DFT results

The reaction O-H* + O-Al(acac)2* → (O)2Al(acac)* + Hacac (later ligand exchange; following O-H* + Al(acac)3 → O-Al(acac)2* + Hacac; the grafted Al is bonded to one O and two OH of the surface) on hydroxylated α-Al2O3(0001) with 15.3 bridging OH per nm² (1.37 nm² cell) was studied in rev-vdW-DF2//r2SCAN+rVV10 (remark: r2SCAN+rVV10 missed its lab check on barriers), where its energy barrier equals 0.62 eV and its reverse activation energy relative to the adsorbed products equals 0.22 eV.